Calculations on barium aluminum tantalate (Ba2AlTaO6) (#123) with RPBE (remark: doubtful: it includes the strain energy of another functional's geometry) yield a ΔHf of -2.70 eV atom⁻¹.

With PBEsol+D3, we obtain for Cd2SSe (P3m1) a ΔHf of -0.61 eV atom⁻¹.

With PET-OMat-S+D3(BJ) (machine-learned potential), we obtain for AlGa2PAs2 (#44) a ΔHf of -0.37 eV atom⁻¹.

With optB88-vdW, we obtain for In4SeS3 (#156) (remark: doubtful: it includes the strain energy of another functional's geometry) a ΔHf of -0.61 eV atom⁻¹.

Calculations on cubic RbPbI3 (Pm-3m) with LDA yield a ΔHf of -1.21 eV atom⁻¹.

With vdW-DF2, we obtain for Ni3Sn3Bi (Cm) a ΔHf of 0.09 eV atom⁻¹.

Calculations on MgSn3Zn2O6 (P3m1) with r²SCAN+rVV10 yield a ΔHf of -1.49 eV atom⁻¹.

With PBEsol, we obtain for TiTa2N3 (#174) a ΔHf of -1.49 eV atom⁻¹.

Calculations on quadruple perovskite CaCu3Mn4O12 (Im-3) with LDA (remark: doubtful: it includes the strain energy of another functional's geometry) yield a ΔHf of -1.79 eV atom⁻¹.

With MS2, we obtain for ZrTaSi2 (Pmm2) (remark: doubtful: it includes the strain energy of another functional's geometry) a ΔHf of -0.28 eV atom⁻¹.

With PBE, we obtain for TiWCN (R3m) a ΔHf of -0.69 eV atom⁻¹.

Calculations on Al2In2N3P (#6) with MACE-MPA-0 (machine-learned potential) yield a ΔHf of -0.38 eV atom⁻¹.

Calculations on argutite (germanium(IV) oxide) with PBE yield a ΔHf of -1.60 eV atom⁻¹. Measurements on it find a formation enthalpy of -580 kJ/mol (α, tetragonal).

Calculations on AlInSe3 (#194) with PBE yield a ΔHf of -0.56 eV atom⁻¹.

With PBE, we obtain for Sc2Zn2CdO6 (#160) (remark: doubtful: it includes the strain energy of another functional's geometry) a ΔHf of -2.31 eV atom⁻¹.

With WC, we obtain for HfSi5N8 (R-3m) (remark: doubtful: it includes the strain energy of another functional's geometry) a ΔHf of -1.06 eV atom⁻¹.

With PBEsol, we obtain for Nb3Ta3CN5 (#8) a ΔHf of -1.22 eV atom⁻¹.

With PET-OMAD-S (machine-learned potential), we obtain for Sn2Cu2AuPd (#65) a ΔHf of -0.20 eV atom⁻¹.

Calculations on Sn2CGe (#156) with PBEsol yield a ΔHf of 0.63 eV atom⁻¹.

With PBE, we obtain for Sn5Co6Tm3 (#71) a ΔHf of -0.33 eV atom⁻¹.

With MS2, we obtain for SnHg4Se5 (#139) (remark: doubtful: it includes the strain energy of another functional's geometry) a ΔHf of -0.15 eV atom⁻¹.

Calculations on TlMo3N (#221) with PBE yield a ΔHf of 0.13 eV atom⁻¹.

With r²SCAN, we obtain for FeMoPBi (#6) (remark: doubtful: it includes the strain energy of another functional's geometry) a ΔHf of 0.14 eV atom⁻¹.

With PET-MAD-S 1.6 (machine-learned potential), we obtain for Hg10SSe8Te (#8) a ΔHf of -0.25 eV atom⁻¹.

Calculations on TaTiCSi (R3m) with PBE yield a ΔHf of -0.60 eV atom⁻¹.

Calculations on Pt6FeMn (#123) with PBEsol yield a ΔHf of -0.25 eV atom⁻¹.

Calculations on SnHgNi2 (#187) with PET-OMat-S (machine-learned potential) yield a ΔHf of -0.08 eV atom⁻¹.

Calculations on MoW5NbTa (#160) with SevenNet-l3i5 (machine-learned potential) yield a ΔHf of -0.09 eV atom⁻¹.

With PBEsol, we obtain for Hf2SiC (#123) a ΔHf of -0.41 eV atom⁻¹.

With PBEsol, we obtain for TiPbO2Se (#25) a ΔHf of -1.72 eV atom⁻¹.

Calculations on Ta4Li5O8 (#216) with PW91 (remark: doubtful: it includes the strain energy of another functional's geometry) yield a ΔHf of -1.97 eV atom⁻¹.

With PBE, we obtain for Ti5Hf3N8 (#47) a ΔHf of -1.71 eV atom⁻¹.